Simulation summary

When PdPt3Te3Se5 [R3] is calculated with DFT-PBEsol, the mixing energy relative to PdPt3Se8 and PdPt3Te8 in the R-3 structure is -0.363 meV/atom, the Voigt-Reuss-Hill Poisson ratio ν_VRH is 0.370, the longitudinal sound speed in the polycrystalline material is 4.002 km s⁻¹, the S-wave velocity of the polycrystalline material is 1.820 km s⁻¹ and the θD^el is 221.6 K.